DFT results

TPSSh run on GaY3N4 (space group C2/m) finished: theoretical band gap Eg = 1.4 eV
DFT-LDA run on 1T-PtSe2 (space group P-3m1), +3.6% shear strain between [1-100] and [11-20] finished: theoretical band gap Eg = 0.0 eV; vs measured: PtSe2 (1T, P-3m1): band gap = 0.62 eV (film, bilayer, scanning tunneling spectroscopy)
rVV10 run on ordered NbS0.5Se0.5Te (space group No. 156), biaxially strained by +1% in the (0001) plane finished: theoretical band gap Eg = 0.0 eV
revTPSS run on Sr2IrO4 (distrontium iridium tetroxide) (space group No. 139), external pressure of 15 GPa finished: theoretical band gap Eg = 0.0 eV; vs measured: Sr2IrO4 (I41/acd) at ambient pressure: band gap = 0.24 eV
HSE06+D3(BJ) run on C3H20Cl2N2O5Pt (space group No. 2), external pressure of 1 GPa finished: theoretical band gap Eg = 3.7 eV
GGA-PBEsol run on ordered Sn0.6Ge0.4 (space group No. 44), -1.5% strain along [001], no Poisson relaxation finished: theoretical band gap Eg = 0.0 eV
r2SCAN+rVV10+SOC run on Zn6SSe2Te3 (space group No. 38) finished: theoretical band gap Eg = 1.1 eV
HSE06 hybrid DFT run on SrBiFeNbO6 (space group R3), -2.25% biaxial strain in the (0001) plane, other dimensions held finished: theoretical band gap Eg = 2.1 eV